Calculated properties

With HSE, we obtain for Zn_{i} in C (carbon) (Fd-3m, #227) (q = +2) (remark: from a small supercell, whose images affect the defect strongly) a d_Zn–C (4 nearest C) of 1.73 Å, a spring constant along the Zn–C axis for each of the 4 nearest C atoms of 30.6 eV/Å², a 5th to 10th shortest Zn–C interatomic distance of 1.92 Å and a bond-stretching force constant k between Zn and its 5th through 10th closest C atoms of 14.4 eV/Å².